Computed values

- (0001) IrCo surface (space group R-3m, No. 166), 8.3 Å thin film: r2SCAN average nearest-neighbour interatomic distance 2.554 Å, height difference between the highest and lowest nuclei in the film 6.131 Å, closest atom–atom distance 2.554 Å
- (100) Pt<sub>2</sub>Pd<sub>2</sub>Ni<sub>5</sub> surface (space group C2/m, No. 12), 10.4 Å thin film: r2SCAN average nearest-neighbour interatomic distance 2.453 Å, height difference between the highest and lowest nuclei in the film 9.415 Å, closest atom–atom distance 2.320 Å
- Ca2RhAl (space group R3m), (11-20) surface, 8.4 Å film: r2SCAN average nearest-neighbour interatomic distance 2.654 Å, height difference between the highest and lowest nuclei in the film 6.541 Å, closest atom–atom distance 2.340 Å
- TaMo<sub>2</sub>S<sub>6</sub> (space group Cm, No. 8), two-dimensional (2D) nanosheet, 2-layer stack: r²SCAN+D3(BJ) average nearest-neighbour interatomic distance 2.410 Å, thickness d from the bottommost to the topmost atom 9.159 Å, mean layer spacing 6.039 Å
- (11-20) Sc<sub>4</sub>Pd<sub>2</sub>NiZn surface (space group R-3m, No. 166), 6.9 Å thin film: r2SCAN average nearest-neighbour interatomic distance 2.678 Å, height difference between the highest and lowest nuclei in the film 4.726 Å, closest atom–atom distance 2.564 Å
- Ca2NiC2 (space group P-3m1), (010) surface, 8.9 Å film: PBEsol average nearest-neighbour interatomic distance 1.893 Å, height difference between the highest and lowest nuclei in the film 6.865 Å, closest atom–atom distance 1.309 Å
- Pt8Al, (100) film, about 8 Å thick ({110} on the underlying cubic axes), with Cu for the outermost Pt: PBEsol average nearest-neighbour interatomic distance 2.533 Å, thickness d from the bottommost to the topmost atom 6.466 Å, shortest interatomic distance between a substituted site and the remainder of the film 2.504 Å
- (11-20) Cs<sub>2</sub>AgAuTe<sub>2</sub> surface (space group P-6m2, No. 187), 4.7 Å thin film: r2SCAN average nearest-neighbour interatomic distance 2.923 Å, height difference between the highest and lowest nuclei in the film 3.136 Å, closest atom–atom distance 2.600 Å
- (11-20) BaCaPt<sub>2</sub>Ga<sub>2</sub> surface (space group P-3m1, No. 164), 4.4 Å thin film: r2SCAN average nearest-neighbour interatomic distance 2.672 Å, height difference between the highest and lowest nuclei in the film 2.983 Å, closest atom–atom distance 2.461 Å
- (100) FeB surface (space group Cmcm, No. 63), 4.2 Å thin film: PBEsol average nearest-neighbour interatomic distance 1.929 Å, height difference between the highest and lowest nuclei in the film 2.771 Å, closest atom–atom distance 1.772 Å
- (110) MgAgSn surface (space group F-43m, No. 216), 18.2 Å thin film: r2SCAN average nearest-neighbour interatomic distance 2.782 Å, height difference between the highest and lowest nuclei in the film 16.20 Å, closest atom–atom distance 2.743 Å
- (100) SrIn<sub>2</sub>Bi surface (space group Pmmn, No. 59), 7.3 Å thin film: r2SCAN average nearest-neighbour interatomic distance 3.129 Å, height difference between the highest and lowest nuclei in the film 5.635 Å, closest atom–atom distance 2.995 Å
- Ca<sub>2</sub>N, (11-20) slab, around 7 angstroms thick, outermost calcium swapped out for strontium: PBEsol average nearest-neighbour interatomic distance 2.284 Å, thickness d from the bottommost to the topmost atom 5.705 Å, shortest interatomic distance between a substituted site and the remainder of the film 2.303 Å
- (100) TaCo<sub>4</sub>Ga<sub>3</sub> surface (space group I4/mmm, No. 139), 8.2 Å thin film: r2SCAN average nearest-neighbour interatomic distance 2.468 Å, height difference between the highest and lowest nuclei in the film 6.436 Å, closest atom–atom distance 2.411 Å
- (100) Ca<sub>6</sub>AuAg surface (space group I4/mmm, No. 139), 10.4 Å thin film: r2SCAN average nearest-neighbour interatomic distance 3.223 Å, height difference between the highest and lowest nuclei in the film 8.029 Å, closest atom–atom distance 2.951 Å
- Hf4TiC5 (space group I4/m), (100) surface, 3.6 Å film: r2SCAN average nearest-neighbour interatomic distance 2.138 Å, height difference between the highest and lowest nuclei in the film 3.215 Å, closest atom–atom distance 2.096 Å
- RuCoCu2 (space group P4/mmm), (110) surface, 7.1 Å film: PBEsol average nearest-neighbour interatomic distance 2.417 Å, height difference between the highest and lowest nuclei in the film 5.282 Å, closest atom–atom distance 2.325 Å
- (001) bct Sn surface (space group I4/mmm, No. 139), 11.8 Å thin film: PBEsol average nearest-neighbour interatomic distance 3.155 Å, height difference between the highest and lowest nuclei in the film 9.860 Å, closest atom–atom distance 3.119 Å
- (110) CoNi<sub>5</sub> surface (space group P4/mmm, No. 123), 3.5 Å thin film: PBEsol average nearest-neighbour interatomic distance 2.351 Å, height difference between the highest and lowest nuclei in the film 1.621 Å, closest atom–atom distance 2.312 Å
- (100) EuPdGe<sub>3</sub> surface (space group I4mm, No. 107), 8.9 Å thin film: PBEsol average nearest-neighbour interatomic distance 2.602 Å, height difference between the highest and lowest nuclei in the film 6.929 Å, closest atom–atom distance 2.395 Å
- (10-11) CaZrO<sub>3</sub> surface (space group R-3, No. 148), 9.2 Å thin film: HSE06 average nearest-neighbour interatomic distance 2.045 Å, height difference between the highest and lowest nuclei in the film 8.554 Å, closest atom–atom distance 1.891 Å
- (110) TiAuCuIn surface (space group F-43m, No. 216), 4.5 Å thin film: r2SCAN average nearest-neighbour interatomic distance 2.659 Å, height difference between the highest and lowest nuclei in the film 2.706 Å, closest atom–atom distance 2.548 Å
- (010) Ga<sub>3</sub>AlN<sub>2</sub>As<sub>2</sub> surface (space group Cm, No. 8), 3.5 Å thin film: r2SCAN average nearest-neighbour interatomic distance 1.958 Å, height difference between the highest and lowest nuclei in the film 2.890 Å, closest atom–atom distance 1.784 Å
- (110) Pd<sub>2</sub>Au<sub>2</sub>Cu surface (space group C2/m, No. 12), 10.6 Å thin film: r2SCAN average nearest-neighbour interatomic distance 2.653 Å, height difference between the highest and lowest nuclei in the film 9.844 Å, closest atom–atom distance 2.567 Å